First-principles data

At the MACE-MPA-0 (machine-learned potential) level, 4H-ZnS (P6_3mc) (started as P63mc (form 2)) shows a G_VRH of 30.82 GPa, a Hill-averaged Young's modulus of 80.56 GPa, an elastic stiffness coefficient c11 of 114.6 GPa, an elastic stiffness coefficient c12 of 55.93 GPa, an elastic stiffness coefficient c13 of 38.48 GPa and an elastic stiffness coefficient c33 of 131.4 GPa. Experimentally, ZnS (cubic, F-43m) has a shear modulus of 33 GPa (polycrystal, 293 K, isotropic average from single-crystal data). Experimentally, ZnS (phase not stated) has a Young's modulus of 74 GPa (CVD). According to rigid-ion Morse (force field), SnSiO4 (Cmmm) has a G_VRH of 118.3 GPa, a Hill-averaged Young's modulus of 308.1 GPa, a ν_H of 0.302, a longitudinal acoustic velocity (polycrystalline average) of 8.488 km s⁻¹, a polycrystalline transverse sound velocity of 4.521 km s⁻¹ and a Debye temperature from elastic constants of 696.2 K. According to SevenNet-l3i5 (machine-learned potential), Pt4Bi7Sb (R3) has a G_VRH of 14.25 GPa, a Hill-averaged Young's modulus of 40.55 GPa, an elastic stiffness coefficient c11 of 104.5 GPa, an elastic stiffness coefficient c12 of 77.45 GPa, an elastic stiffness coefficient c13 of 78.20 GPa and an elastic stiffness coefficient c33 of 111.0 GPa. At the MACE-MPA-0 (machine-learned potential) level, MgSiAs2 (Pna2_1) shows a G_VRH of 23.51 GPa, a Hill-averaged Young's modulus of 63.04 GPa, a ν_H of 0.340, a longitudinal acoustic velocity (polycrystalline average) of 5.300 km s⁻¹, a polycrystalline transverse sound velocity of 2.607 km s⁻¹ and a Debye temperature from elastic constants of 301.0 K. At the MACE-MPA-0 (machine-learned potential) level, Mn2Rh2SbAs3 (Pm) shows a G_VRH of 47.74 GPa, a Hill-averaged Young's modulus of 115.4 GPa and a maximum phonon frequency at Γ (simulation cell) of 243.1 cm-1. At the PET-OMAD-S (machine-learned potential) level, Al3PAs2 (P3m1) (on the lattice of Ga3PAs2) shows a G_VRH of 37.25 GPa, a Hill-averaged Young's modulus of 96.07 GPa, an elastic stiffness coefficient c11 of 134.6 GPa, an elastic stiffness coefficient c12 of 52.21 GPa, an elastic stiffness coefficient c13 of 42.30 GPa and an elastic stiffness coefficient c33 of 142.0 GPa. At the PET-OMat-S (machine-learned potential) level, Sc3LaN (Pm-3m) shows a G_VRH of 18.05 GPa, a Hill-averaged Young's modulus of 49.51 GPa, an elastic stiffness coefficient c11 of 72.85 GPa, an elastic stiffness coefficient c12 of 60.24 GPa and an elastic stiffness coefficient c44 of 35.23 GPa. At the GFN1-xTB (tight binding) level, In3AlGa2P6 (P31m) shows a G_VRH of 31.65 GPa, a Hill-averaged Young's modulus of 82.62 GPa, an elastic stiffness coefficient c11 of 114.2 GPa, an elastic stiffness coefficient c12 of 49.99 GPa, an elastic stiffness coefficient c13 of 41.06 GPa and an elastic stiffness coefficient c33 of 145.2 GPa.